DFT results

GGA-PBEsol run on ZnInSn [P4/nmm] finished: lowest optical phonon at the zone centre (negative if imaginary) = 30.71 cm⁻¹
r²SCAN run on LuAgSSe [R-3m, rhombohedral], +3% equibiaxial strain in (11-20), other strain components zero finished: lowest optical phonon at the zone centre (negative if imaginary) = 30.07 cm⁻¹, mean electronic relative permittivity = 7.417, long-wavelength refractive index (mean over directions) = 2.723